{"compound": "vacuum-separated Hf₀.₅Zr₀.₅O₂ (110) slab containing 8 cation planes and constructed from the tetragonal structure (space group P42/nmc)", "system": "3.6 x 3.6 x 5.2 Å reference cell for hkl, interleaved Hf and Zr planes, top and bottom surfaces each with 2 H₂O adsorbed per 26 Å² cell", "method": "r2SCAN on r2SCAN+rVV10 geometries", "remark": "the same calculation in r2SCAN+rVV10 missed its lab check; the bare film is only metastable; it may have no barrier to the lower form; only metastable", "adsorption energy per H₂O relative to the bare film (negative if favorable) [eV]": -1.667}
{"compound": "isolated slab with 8 metal-atom layers built from bulk ferroelectric Pca21 HfO₂ in the (101) orientation", "system": "polar axis: c, adsorbed HCl: 3 per face, cell area: 36 Å²", "method": "one-shot HSE06 on r2SCAN+rVV10 orbitals and geometries", "remark": "not checked against measurements; includes the effect of the field from its faces' net charge; the bare film is only metastable; it may have no barrier to the lower form; only metastable", "adsorption energy per HCl relative to the bare film (negative if favorable) [eV]": -1.293}
{"compound": "a free-standing (011) film of 12 cation layers cut from polar orthorhombic (Pca21) ZrO2", "system": "polar axis c, with 1 × (F⁻ added on the positive face and O replaced by F on the negative face) per 38 Å² cell", "method": "r2SCAN+rVV10", "remark": "not checked against measurements; the bare film is only metastable", "E(modified film + released H₂O) − E(bare film + consumed HF), per pair of charges added to the faces [eV]": -4.853, "shift in bulk-based ionization potential from the bare-slab value (averaged over both surfaces) [eV]": 1.03}